With PBEsol on rescaled r2SCAN geometries, we obtain for a P_i center in rhodium monosilicide in Pnma (P on the Si site with the host atom pushed off it, p(P2) = 1 bar, assuming no compound formation) (remark: not checked against measurements; the lowest interstitial has a host atom off its site, which may take a high barrier to reach; in the undisturbed crystal it would dissolve less, bind to vacancies more strongly and perhaps move faster) a log₁₀ c_eq (dissolved P atoms per host atom, T = 100 °C) of -25.8, a log₁₀ c_eq (dissolved P atoms per host atom, T = 400 °C) of -16.3 and a log₁₀ c_eq (dissolved P atoms per host atom, T = 800 °C) of -11.8.

With r2SCAN+rVV10 on rescaled r2SCAN geometries, we obtain for a P_i center in tungsten monocarbide in P-6m2 (P on the C site with the host atom pushed off it, p(PH3) = p(H2) = 1 bar, assuming no compound formation) (remark: not checked against measurements; the small cell strains the interstitial, raising its energy) a log₁₀ c_eq (dissolved P atoms per host atom, T = 100 °C) of -78.1, a log₁₀ c_eq (dissolved P atoms per host atom, T = 400 °C) of -42.9 and a log₁₀ c_eq (dissolved P atoms per host atom, T = 800 °C) of -26.5.

With PBEsol on rescaled r2SCAN geometries, we obtain for a P_i center in tantalum(III) nitride in P-6m2 (P on the N site with the host atom pushed off it, p(P2) = 1 bar, assuming no compound formation) (remark: not checked against measurements; the small cell strains the interstitial, raising its energy) a log₁₀ c_eq (dissolved P atoms per host atom, T = 100 °C) of -86.9, a log₁₀ c_eq (dissolved P atoms per host atom, T = 400 °C) of -50.3 and a log₁₀ c_eq (dissolved P atoms per host atom, T = 800 °C) of -33.2.